First-principles data

Within r2SCAN meta-GGA, ScPt3 (P63/mmc) is found to have a Sc 3d projected DOS at the Fermi level (states/eV per Sc atom) of 0.20 and a Pt 5d projected DOS at the Fermi level (states/eV per Pt atom) of 0.80. Sr11Ge4N6 (P4/nbm) was studied in r²SCAN shifted to the HSE06 gap, where its long-wavelength refractive index equals 3.31, its ion-clamped dielectric constant equals 11.0, its RI at 589 nm equals 2.57, its optical anisotropy Δn in the long-wavelength limit equals 0.050, its birefringence at 589 nm equals 0.175 and its absorption threshold for vertical transitions at α = 1 μm⁻¹ equals 0.75 eV. Within r2SCAN meta-GGA, HfZnGe2 (P4/nmm) is found to have an absorptive part of the interband relative permittivity at 0.5 eV of 76, an absorptive part of the interband relative permittivity at 0.75 eV of 43, an absorptive part of the interband relative permittivity at 1 eV of 29, an absorptive part of the interband relative permittivity at 1.25 eV of 27, an absorptive part of the interband relative permittivity at 1.5 eV of 29 and an absorptive part of the interband relative permittivity at 2 eV of 26. CeCo3B2 (P6/mmm) was studied in r2SCAN meta-GGA, where its Fermi-level density of states equals 0.42 per eV per atom. Within r2SCAN meta-GGA, Ca8CuGa2 (C2/m) is found to have a Re(ε) at 633 nm of -5.1 and an ε_2 at 633 nm of 12. Within r2SCAN meta-GGA, SrZnAl3 (Cmcm) is found to have a bare Drude plasma energy of 4.59 eV, a smallest eigenvalue of the unscreened plasma frequency tensor of 2.65 eV, a lowest plasmon energy of 12.71 eV, a total solar absorptance of an opaque surface of 41 %, a visible light transmission (VLT) through a 10 nm film of 17 % and a hyperbolic bandwidth of 0.00 eV. Within r2SCAN meta-GGA, Ca3Cu6As5 (Pmmn) is found to have a 3d orbital population per Cu atom (occupied states) of 9.8, a DOS-weighted average of E − E_F over occupied Cu 3d states of -3.20 eV, a 4s orbital population per As atom (occupied states) of 1.7, a DOS-weighted average of E − E_F over occupied As 4s states of -11.31 eV, a 4p orbital population per As atom (occupied states) of 4.4 and a DOS-weighted average of E − E_F over occupied As 4p states of -3.35 eV. Within r2SCAN meta-GGA, Li2PaTiSe4 (P2/m) is found to have a ⟨V_Bader⟩(Li) of 3.9 Å3, a ⟨V_Bader⟩(Pa) of 20.8 Å3, a ⟨V_Bader⟩(Ti) of 12.2 Å3 and a ⟨V_Bader⟩(Se) of 32.8 Å3. CaTiN2 (R-3m) was studied in r2SCAN meta-GGA, where its energy above hull (E_hull) equals 35 meV atom⁻¹, its E_coh equals 5.69 eV per atom and its volumetric mass density equals 4.18 g cm⁻³. Within r2SCAN meta-GGA, Pd3PtZn4 (Pmmm) is found to have an average volume per atom of 14.0 Å^3/atom. Sc2GaAl2 (P4/mbm) was studied in r2SCAN meta-GGA, where its heat of formation equals -0.48 eV per atom. AgCrZrS4 (P2/m) was studied in r²SCAN + SOC, where its magnetocrystalline anisotropy constant equals 0.0078 MJ/m³ and its anisotropy energy E_ani equals 0.0070 meV per magnetic atom.